Relaxed structures from a DFT study of Al on Zr's site near the interface of amorphous ZrO2 on amorphous Al2O3

They can include metastable forms and reference structures, such as a clean host or a free molecule. Learned potentials proposed many of the starting structures, and made any amorphous part.

A periodic cell (Al53O158Zr39, charge -1), relaxed in r2SCAN:
250
Lattice="11 0 0 0 11 0 0 0 23.5601" pbc="T T T"
O 0.718 4.482 0.119
Al 3.294 7.114 0.08
Zr 0.04 6.527 0.162
Zr 4.639 2.264 0.434
Zr 1.107 9.445 0.369
O 2.32 0.123 0.541
O 9.619 3.081 0.504
O 3.741 5.39 0.53
O 7.091 7.208 0.537
Zr 8.125 1.783 0.785
Zr 4.465 9.974 1.001
O 10.098 8.23 1.068
Zr 8.064 8.87 1.088
O 1.667 7.536 1.267
O 4.389 7.75 1.406
O 8.579 10.914 1.382
O 0.853 1.9 1.64
O 7.472 4.937 1.616
O 6.292 9.77 1.731
Zr 5.396 5.774 1.874
O 4.316 1.072 1.981
O 5.018 3.676 1.988
O 10.286 5.801 2.11
Zr 10.996 3.756 2.163
O 0.771 9.786 2.364
O 6.927 1.623 2.479
O 3.349 9.849 2.681
Zr 2.091 0.565 2.752
O 1.652 4.237 3.032
Zr 10.734 7.953 3.063
O 8.48 8.915 3.132
Zr 3.049 7.897 3.251
O 3.992 6.11 3.38
O 6.665 6.645 3.38
Zr 7.337 10.796 3.359
Zr 8.298 5.266 3.473
Zr 5.18 2.395 3.6
O 9.493 3.489 3.58
O 1.376 6.927 3.858
O 3.323 1.542 4.132
O 6.949 3.854 4.243
O 9.008 0.539 4.261
O 0.987 0.689 4.441
O 9.476 6.892 4.372
O 6.139 9.593 4.515
Zr 2.622 4.984 4.575
O 4.388 3.907 4.72
Zr 7.509 7.926 4.883
O 0.079 8.862 4.918
O 6.461 1.379 4.971
Zr 8.362 2.356 5.07
O 3.51 8.432 5.14
Zr 10.465 10.715 5.526
O 1.771 3.389 5.617
O 7.629 5.921 5.641
O 8.723 9.31 5.79
Zr 2.348 1.403 5.962
Zr 5.862 4.804 5.956
Zr 10.908 7.081 6.118
O 1.638 5.919 6.201
Zr 4.803 9.468 6.211
O 10.102 1.77 6.268
O 10.276 5.044 6.261
O 4.185 0.466 6.413
O 4.223 5.967 6.478
O 7.78 3.38 6.713
O 6.501 8.326 6.661
O 1.354 10.816 6.757
O 7.788 0.801 7.229
O 5.048 3.323 7.214
Zr 0.811 4.069 7.288
Zr 5.804 1.446 7.511
O 1.144 8.096 7.465
Zr 8.635 5.064 7.577
Zr 7.84 9.718 7.577
O 9.994 10.404 7.614
Zr 2.916 6.92 7.697
O 9.579 7.035 7.744
O 1.823 2.326 7.877
O 6.582 5.399 7.88
O 3.782 8.787 8.001
O 5.885 10.386 8.043
Zr 9.523 1.508 8.239
O 10.055 3.524 8.384
Zr 0.82 9.884 8.463
O 1.65 5.433 8.59
Zr 5.365 4.334 9.042
O 4.213 1.101 9.112
O 6.424 2.469 9.265
O 8.22 8.839 9.299
O 0.165 0.949 9.454
O 4.27 6.122 9.479
O 3.541 3.612 9.626
O 8.613 5.37 9.648
Zr 4.365 10.101 9.618
O 8.707 0.349 9.804
Zr 2.23 1.84 9.847
O 2.236 10.497 9.829
Zr 9.488 7.355 9.893
O 0.062 8.689 10.043
O 5.786 8.607 10.246
O 2.366 7.396 10.358
Zr 2.486 5.229 10.454
O 1.335 3.636 10.705
O 5.818 0.008 10.895
Zr 5.457 1.963 11.039
Al 9.34 4.523 11.033
O 5.651 4.123 11.107
Zr 7.468 9.816 11.058
O 10.449 5.961 11.244
Zr 4.526 7.4 11.166
Zr 10.108 0.765 11.368
O 3.544 1.694 11.53
O 9.992 2.921 11.495
O 3.638 9.203 11.53
O 8.492 7.954 11.585
Zr 1.548 8.921 11.599
O 1.089 1.427 11.882
O 8.191 0.442 12.133
Al 0.683 3.202 12.276
O 8.165 4.63 12.322
O 3.296 5.896 12.268
O 6.157 6.641 12.28
O 10.868 10.073 12.297
Al 6.435 4.898 12.411
O 6.359 2.204 12.913
Al 2.591 1.294 12.978
Al 10.707 6.298 12.969
O 1.122 7.41 13.034
Al 7.56 7.501 13.084
O 6.991 9.228 13.102
O 0.344 4.674 13.311
O 2.045 10.489 13.423
Al 8.065 1.498 13.538
O 2.052 2.962 13.54
O 9.935 1.025 13.714
O 9.056 6.489 13.798
Al 2.763 6.6 13.837
O 4.129 0.741 13.881
Al 0.278 10.758 14.024
O 3.532 8.223 14.141
O 6.55 4.671 14.161
Al 8.345 4.688 14.207
Al 5.55 1.609 14.382
O 8.677 2.955 14.428
Al 3.539 10.062 14.427
O 6.993 0.59 14.741
O 4.332 5.92 14.737
Al 6.838 9.798 14.77
Al 1.435 4.065 14.854
O 6.741 7.405 14.892
Al 10.225 2.192 15.127
O 0.834 1.202 15.162
O 1.875 5.818 15.226
Al 4.91 7.609 15.187
O 10.731 9.703 15.348
Al 5.319 4.652 15.385
O 5.171 9.572 15.398
O 5.162 2.853 15.607
O 10.818 3.827 15.654
O 8.175 9.243 15.808
O 8.409 5.262 16.006
Al 8.185 7.365 16.04
O 3.022 10.768 15.984
O 2.382 3.198 16.17
Al 2.19 1.331 16.252
O 9.528 1.242 16.438
O 9.963 7.137 16.396
Al 9.274 10.447 16.538
Al 0.042 8.518 16.639
Al 10.21 5.236 16.658
O 4.319 7.454 16.854
Al 2.2 6.259 16.969
O 5.819 4.945 17.101
Al 4.34 10.297 17.172
O 1.61 7.953 17.291
Al 5.463 2.417 17.355
O 5.25 0.75 17.488
Al 7.6 4.71 17.53
O 7.204 2.887 17.55
O 0.679 5.555 17.579
Al 8.46 1.681 17.741
O 7.361 7.177 17.665
O 10.345 9.747 17.787
O 8.003 10.996 17.828
O 2.471 1.555 17.954
Al 2.505 3.398 17.958
O 3.162 5.206 18.041
Al 5.62 7.643 17.996
O 9.547 4.405 18.139
O 5.546 9.364 18.2
O 2.974 10.069 18.406
O 4.362 3.193 18.602
Al 4.857 5.012 18.654
Al 2.122 8.652 18.854
Al 6.885 10.239 18.909
O 1.138 3.555 19.135
Al 0.116 5.06 19.244
O 9.115 2.064 19.303
O 7.581 5.139 19.274
O 5.29 6.611 19.363
Al 10.675 10.382 19.409
Al 2.67 0.501 19.453
Al 8 6.972 19.457
O 0.837 0.631 19.735
O 9.728 6.846 19.675
O 7.663 8.85 19.704
Al 8.784 3.848 19.774
O 0.658 8.978 19.811
O 1.108 6.236 20.188
O 3.023 7.917 20.158
O 6.678 0.423 20.277
Al 0.969 2.305 20.381
O 2.719 1.993 20.482
O 5.31 4.45 20.456
Al 3.945 3.211 20.576
Al 0 7.557 20.608
O 9.431 10.78 20.563
Al 8.245 1.276 20.698
O 10.229 4.229 20.744
O 3.729 10.632 20.768
O 7.797 3.034 21.026
Al 2.68 6.309 21.009
Al 5.711 6.089 21.182
O 7.252 6.966 21.175
O 2.95 4.521 21.332
Al 5.254 0.294 21.446
Al 7.234 8.697 21.414
Al 3.947 8.871 21.374
O 5.044 2.224 21.575
O 5.644 9.362 21.702
Al 6.35 3.469 21.829
O 4.308 6.949 21.929
O 0.422 2.39 22.085
O 0.061 8.066 22.309
Al 9.498 10.616 22.321
O 8.44 1.006 22.463
Al 10.336 3.838 22.549
O 6.377 5.073 22.595
O 8.391 9.272 22.605
O 1.943 6.343 22.661
O 9.402 5.487 22.945
O 3.104 8.906 23.034
Al 2.479 4.53 23.111
O 0.038 10.942 23.064
O 5.114 0.366 23.224
O 2.753 2.756 23.421
Al 1.263 1.508 23.471
O 6.577 2.711 23.471
Al 7.746 5.667 23.551

A periodic cell (Al53O158Zr39, charge -1), relaxed in r2SCAN:
250
Lattice="11 0 0 0 11 0 0 0 23.5601" pbc="T T T"
O 0.706 4.507 0.141
Al 3.292 7.131 0.088
Zr 0.024 6.561 0.168
Zr 4.625 2.245 0.424
Zr 1.108 9.471 0.381
O 9.603 3.092 0.519
O 3.737 5.401 0.549
O 7.074 7.231 0.529
O 2.307 0.152 0.568
Zr 8.123 1.779 0.808
O 10.086 8.29 1.039
Zr 8.024 8.917 1.046
Zr 4.486 9.98 1.052
O 1.651 7.556 1.288
O 4.379 7.763 1.427
O 8.617 10.924 1.359
O 7.435 4.969 1.612
O 0.858 1.946 1.667
O 6.315 9.82 1.762
Zr 5.368 5.784 1.886
O 4.335 1.056 1.99
O 5.001 3.648 2.013
O 10.233 5.86 2.114
Zr 0.018 3.811 2.168
O 0.748 9.835 2.38
O 6.958 1.583 2.564
O 3.32 9.855 2.712
Zr 2.091 0.596 2.774
Zr 10.647 8.07 3.047
O 1.627 4.31 3.103
O 8.501 8.939 3.097
Zr 2.993 7.919 3.284
Zr 8.309 5.337 3.431
O 3.952 6.126 3.384
O 6.643 6.701 3.376
Zr 7.459 10.775 3.495
Zr 5.217 2.356 3.592
O 9.521 3.606 3.583
O 1.256 7.083 3.941
O 9.146 0.756 4.118
O 3.34 1.55 4.138
O 6.96 3.884 4.205
O 9.408 6.983 4.372
O 6.043 9.543 4.438
O 1.008 0.755 4.481
Zr 2.714 4.963 4.631
O 4.437 3.872 4.713
Zr 7.478 7.948 4.855
O 10.896 8.976 4.948
Zr 8.404 2.474 5.019
O 6.578 1.366 5.127
O 3.461 8.4 5.185
Zr 10.412 10.852 5.54
O 7.604 5.943 5.617
O 8.419 9.778 5.578
O 1.875 3.383 5.694
Zr 2.363 1.389 6.001
Zr 5.882 4.758 5.963
Zr 10.991 7.169 6.038
O 10.301 5.211 6.195
O 1.692 5.943 6.171
Zr 4.826 9.482 6.156
O 9.982 1.851 6.332
O 4.181 0.447 6.361
O 4.221 5.921 6.429
O 7.753 3.445 6.701
O 6.563 8.313 6.651
O 1.302 10.859 6.795
O 5.006 3.298 7.222
Zr 0.815 4.175 7.253
O 1.167 8.112 7.449
Zr 5.841 1.46 7.538
Zr 8.601 5.229 7.491
O 9.937 10.318 7.534
Zr 7.868 9.727 7.576
Zr 2.953 6.939 7.666
O 9.448 7.256 7.663
O 7.855 0.836 7.86
O 6.522 5.402 7.878
O 5.883 10.371 7.919
O 1.542 2.302 7.98
O 3.839 8.761 7.976
O 10.059 3.799 8.22
Zr 9.579 1.801 8.4
Zr 0.709 9.887 8.475
O 1.616 5.515 8.574
O 4.186 1.096 8.987
Zr 5.313 4.324 9.047
O 6.377 2.518 9.271
O 4.227 6.124 9.461
O 8.4 9.193 9.467
Zr 4.345 10.093 9.545
O 10.789 0.652 9.59
O 3.43 3.67 9.587
O 8.549 5.505 9.564
O 2.216 10.535 9.742
Zr 2.338 1.883 9.846
Zr 9.479 7.39 9.895
O 0.104 8.603 10.057
O 5.819 8.547 10.213
O 9.317 2.662 10.349
O 2.388 7.418 10.373
Zr 2.368 5.272 10.454
O 1.217 3.631 10.713
O 5.866 10.969 10.719
Al 9.243 4.404 10.806
Zr 5.65 1.921 11.101
O 5.615 4.086 11.115
O 10.439 5.822 11.159
Zr 4.494 7.372 11.151
Zr 7.361 9.658 11.182
O 3.737 1.696 11.511
O 3.679 9.238 11.453
Zr 10.214 1.023 11.592
O 8.496 7.848 11.598
Zr 1.563 8.974 11.598
O 1.348 1.401 11.736
O 8.194 0.494 11.852
O 8.204 4.447 12.242
O 3.334 5.891 12.215
O 6.194 6.593 12.261
O 10.92 10.159 12.26
Al 1.014 3.23 12.415
Al 6.481 4.855 12.373
Al 2.73 1.206 12.937
O 10.448 2.624 12.861
Al 10.765 6.225 12.869
O 6.382 2.091 12.981
O 1.095 7.453 12.965
Al 7.602 7.369 13.119
O 0.858 4.861 13.227
O 7.039 9.134 13.157
O 2.077 10.393 13.401
Al 8.003 1.28 13.567
O 2.308 2.892 13.602
O 9.114 6.319 13.728
O 4.196 0.582 13.834
Al 2.705 6.526 13.784
O 9.64 0.556 13.947
Al 0.268 10.623 14.045
O 6.587 4.614 14.119
O 3.541 8.133 14.091
Al 8.381 4.517 14.186
Al 5.539 1.499 14.43
Al 3.538 9.966 14.433
O 8.518 2.768 14.495
O 6.918 0.415 14.749
O 4.358 5.817 14.685
Al 10.204 2.138 14.865
Al 1.513 4.095 14.864
O 6.758 7.37 14.909
Al 6.826 9.632 14.857
O 0.838 1.158 14.982
Al 4.873 7.491 15.176
O 1.943 5.842 15.288
O 10.774 3.878 15.419
Al 5.353 4.566 15.351
O 5.131 9.447 15.437
O 10.831 9.585 15.392
O 5.16 2.768 15.621
O 8.228 9.179 15.843
O 8.4 5.206 15.983
O 3.025 10.771 15.961
Al 8.192 7.311 16.088
Al 2.109 1.305 16.209
O 2.303 3.166 16.197
O 9.697 1.274 16.445
O 9.955 7.068 16.423
Al 9.344 10.465 16.476
Al 10.226 5.176 16.606
Al 0.032 8.441 16.71
O 4.261 7.319 16.848
Al 2.263 6.245 17.015
O 5.818 4.873 17.084
Al 4.308 10.28 17.179
Al 5.5 2.362 17.379
O 1.601 7.903 17.367
O 5.295 0.683 17.535
Al 7.609 4.659 17.512
O 0.702 5.482 17.546
O 7.237 2.843 17.551
Al 8.571 1.697 17.7
O 7.317 7.134 17.661
O 8.032 0.025 17.761
O 10.338 9.727 17.793
O 2.442 1.508 17.925
Al 2.488 3.351 17.975
Al 5.573 7.591 17.984
O 9.558 4.359 18.11
O 3.161 5.137 18.095
O 5.518 9.311 18.163
O 2.955 10.049 18.405
O 4.379 3.127 18.61
Al 4.869 4.951 18.653
Al 6.854 10.276 18.809
Al 2.102 8.646 18.893
O 1.119 3.52 19.148
Al 0.12 5.034 19.218
O 9.137 2.052 19.314
O 7.586 5.119 19.252
Al 2.65 0.489 19.448
O 5.262 6.57 19.357
Al 7.985 6.969 19.43
Al 10.651 10.372 19.411
O 9.713 6.852 19.648
O 7.642 8.874 19.637
O 0.826 0.612 19.754
Al 8.781 3.83 19.768
O 0.639 8.976 19.835
O 6.664 0.415 20.247
O 1.099 6.223 20.178
O 3.015 7.914 20.183
Al 0.949 2.283 20.397
O 2.707 1.986 20.473
O 5.306 4.428 20.461
Al 3.937 3.198 20.587
Al 10.98 7.539 20.602
O 9.418 10.778 20.573
Al 8.229 1.265 20.683
O 10.211 4.24 20.748
O 3.713 10.627 20.765
O 7.778 3.022 21.013
Al 2.671 6.302 21.013
O 7.234 6.989 21.138
Al 5.703 6.087 21.17
O 2.948 4.517 21.349
Al 7.229 8.729 21.346
Al 5.249 0.278 21.436
Al 3.941 8.873 21.391
O 5.031 2.215 21.599
O 5.639 9.367 21.686
Al 6.347 3.46 21.837
O 4.308 6.948 21.942
O 0.414 2.408 22.104
O 0.046 8.057 22.301
Al 9.487 10.634 22.33
O 8.424 1.022 22.467
Al 10.316 3.853 22.556
O 6.385 5.076 22.577
O 8.367 9.287 22.574
O 1.941 6.353 22.672
O 9.391 5.502 22.954
Al 2.471 4.544 23.121
O 3.1 8.92 23.052
O 0.037 10.956 23.066
O 5.092 0.345 23.223
O 2.741 2.773 23.439
Al 1.248 1.531 23.493
O 6.562 2.712 23.498
Al 7.73 5.692 23.544

A periodic cell (Al53O158Zr39, charge +2, net moment 1 μB), relaxed in r2SCAN:
250
Lattice="11 0 0 0 11 0 0 0 23.5601" pbc="T T T"
O 0.739 4.456 0.088
Zr 0.063 6.499 0.127
Al 3.296 7.099 0.081
Zr 1.133 9.43 0.331
Zr 4.633 2.232 0.443
O 2.364 0.109 0.55
O 9.637 3.043 0.499
O 3.758 5.371 0.53
O 7.106 7.17 0.518
Zr 8.14 1.773 0.826
Zr 4.465 9.959 0.993
O 10.087 8.18 1.082
Zr 8.083 8.81 1.094
O 1.643 7.539 1.18
O 4.393 7.732 1.413
O 8.559 10.894 1.431
O 0.865 1.864 1.634
O 7.498 4.892 1.61
O 6.292 9.73 1.708
Zr 5.417 5.718 1.842
O 4.419 1.037 2.007
O 5.035 3.637 2.007
Zr 0.016 3.73 2.133
O 10.358 5.756 2.078
O 0.792 9.781 2.32
Zr 2.081 0.528 2.747
O 7.072 1.673 2.67
O 3.393 9.846 2.733
O 1.696 4.186 2.974
Zr 10.891 7.874 3.007
O 8.424 8.927 3.172
O 6.714 6.627 3.347
Zr 3.232 7.902 3.315
Zr 7.33 10.736 3.31
O 4.134 6.088 3.425
Zr 8.319 5.247 3.457
Zr 5.169 2.372 3.64
O 9.502 3.466 3.565
O 1.585 6.899 3.641
O 3.297 1.51 4.131
O 6.956 3.874 4.307
O 9.504 6.853 4.277
O 0.963 0.672 4.447
O 8.883 0.402 4.478
Zr 2.599 5.02 4.493
O 6.118 9.582 4.528
O 4.353 3.869 4.69
Zr 7.478 7.893 4.846
O 0.151 8.831 4.815
Zr 8.342 2.358 5.024
O 6.387 1.46 5.218
O 3.463 8.319 5.335
Zr 10.518 10.644 5.511
O 1.798 3.438 5.604
O 7.608 5.934 5.663
Zr 5.757 4.841 5.913
Zr 2.304 1.424 5.96
O 1.426 6.048 5.975
O 8.925 8.917 5.962
O 10.134 1.86 6.182
Zr 10.521 7.243 6.189
Zr 4.822 9.513 6.252
O 4.122 0.473 6.431
O 10.153 5.182 6.379
O 4.072 5.903 6.36
O 6.5 8.328 6.664
O 7.951 3.232 6.837
O 1.318 10.829 6.796
O 5.053 3.334 7.17
Zr 0.81 4.206 7.18
Zr 2.741 7.099 7.286
Zr 5.785 1.456 7.448
O 0.899 8.184 7.417
O 7.777 0.713 7.575
Zr 7.877 9.612 7.646
O 9.928 10.492 7.568
Zr 8.513 5.077 7.659
O 6.468 5.398 7.838
O 1.665 2.34 7.881
O 9.29 7.135 7.913
O 3.693 8.809 7.976
O 5.836 10.34 8.012
Zr 9.505 1.699 8.074
O 10.157 3.688 8.397
O 1.705 5.575 8.397
Zr 0.717 9.945 8.51
O 4.168 1.083 9.1
Zr 5.288 4.328 9.05
O 6.308 2.493 9.254
O 3.431 3.702 9.443
O 10.886 0.823 9.493
O 8.421 9.27 9.53
O 4.246 6.183 9.61
Zr 4.313 10.06 9.583
O 8.494 5.377 9.708
Zr 2.292 1.911 9.797
O 2.176 10.562 9.831
O 8.92 2.618 9.966
Zr 9.408 7.289 10.011
O 0.035 8.615 10.097
O 1.972 7.518 10.198
O 5.865 8.564 10.226
Zr 2.392 5.346 10.3
O 1.36 3.701 10.68
O 5.729 10.928 10.937
Zr 5.52 1.915 11.04
Al 9.267 4.259 10.958
O 5.523 4.104 11.128
O 10.411 5.857 11.208
Zr 4.695 7.297 11.23
Zr 7.342 9.712 11.229
Zr 10.201 1.053 11.405
O 3.588 9.02 11.378
O 3.606 1.829 11.512
O 8.42 7.877 11.654
Zr 1.47 9.006 11.655
O 8.198 0.573 11.808
O 1.208 1.488 11.832
O 10.208 3.035 12.009
O 3.159 6.107 12.127
O 10.865 10.208 12.24
Al 0.923 3.327 12.343
O 8.133 4.477 12.298
O 6.215 6.54 12.343
Al 6.426 4.762 12.421
Al 2.669 1.299 12.945
O 6.384 2.201 12.912
Al 10.716 6.264 12.915
O 1.021 7.509 13.041
Al 7.574 7.392 13.19
O 6.981 9.155 13.191
O 0.698 4.851 13.311
O 2.046 10.492 13.399
Al 8.051 1.458 13.473
O 2.179 2.949 13.607
O 4.188 0.657 13.789
O 9.812 0.915 13.75
O 9.074 6.361 13.772
Al 2.651 6.636 13.796
Al 0.249 10.762 14.019
O 3.511 8.223 14.127
O 6.543 4.619 14.182
Al 8.34 4.609 14.188
Al 5.552 1.574 14.358
Al 3.527 10.05 14.428
O 8.62 2.888 14.459
O 4.299 5.879 14.613
O 6.986 0.532 14.671
Al 6.809 9.766 14.849
Al 1.481 4.122 14.883
O 6.731 7.343 14.936
O 0.798 1.228 15.105
Al 10.181 2.179 15.102
Al 4.863 7.546 15.172
Al 5.246 4.607 15.332
O 1.897 5.883 15.291
O 5.141 9.526 15.443
O 10.739 9.698 15.354
O 5.106 2.797 15.585
O 10.78 3.876 15.557
O 8.176 9.214 15.826
O 8.405 5.235 16.008
O 3.031 10.826 15.952
Al 8.162 7.366 16.093
Al 2.143 1.355 16.233
O 2.338 3.224 16.203
O 9.943 7.14 16.39
O 9.548 1.24 16.465
Al 9.288 10.438 16.535
Al 10.207 5.283 16.601
Al 0.043 8.515 16.649
O 4.285 7.348 16.841
Al 2.207 6.273 17.014
O 5.76 4.907 17.06
Al 4.321 10.291 17.166
Al 5.419 2.375 17.337
O 1.594 7.948 17.324
Al 7.507 4.623 17.411
O 5.272 0.708 17.519
O 7.171 2.843 17.506
O 0.643 5.541 17.587
Al 8.422 1.632 17.728
O 7.339 7.165 17.689
O 10.34 9.734 17.798
O 7.976 10.957 17.794
O 2.453 1.547 17.937
Al 2.473 3.381 17.987
Al 5.58 7.606 17.99
O 3.116 5.186 18.098
O 9.523 4.406 18.169
O 5.516 9.32 18.2
O 2.961 10.069 18.378
O 4.352 3.172 18.591
Al 4.813 4.98 18.631
Al 2.125 8.659 18.869
Al 6.848 10.231 18.893
O 1.09 3.541 19.139
O 7.736 5.077 19.158
O 9.082 2.021 19.29
Al 0.137 5.092 19.283
O 5.308 6.545 19.345
Al 2.678 0.494 19.44
Al 8.052 7.054 19.422
Al 10.682 10.382 19.417
O 9.767 6.829 19.647
O 0.851 0.624 19.738
O 7.688 8.87 19.703
Al 8.839 3.741 19.818
O 0.673 8.987 19.828
O 3.064 7.908 20.132
O 1.14 6.248 20.193
O 6.677 0.416 20.265
Al 0.994 2.285 20.389
O 5.431 4.402 20.405
O 2.746 1.998 20.452
Al 4.004 3.184 20.557
Al 0.022 7.563 20.609
O 9.444 10.774 20.583
Al 8.244 1.226 20.725
O 10.247 4.229 20.748
O 3.742 10.621 20.748
Al 2.727 6.304 20.992
O 7.845 3.007 21.077
O 7.273 6.926 21.101
Al 5.726 6.054 21.183
O 3.041 4.518 21.302
Al 5.265 0.273 21.442
Al 7.249 8.667 21.415
Al 3.972 8.86 21.361
O 5.072 2.209 21.589
O 5.666 9.345 21.683
Al 6.383 3.43 21.866
O 4.338 6.934 21.916
O 0.431 2.368 22.078
O 0.064 8.062 22.303
Al 9.506 10.592 22.34
O 8.422 0.963 22.501
Al 10.351 3.811 22.55
O 6.388 5.048 22.601
O 1.975 6.31 22.633
O 8.402 9.236 22.617
O 9.411 5.449 22.931
O 3.131 8.891 23.019
Al 2.506 4.51 23.084
O 0.05 10.939 23.068
O 5.111 0.341 23.218
O 2.762 2.736 23.404
Al 1.274 1.484 23.465
O 6.582 2.679 23.52
Al 7.772 5.627 23.552
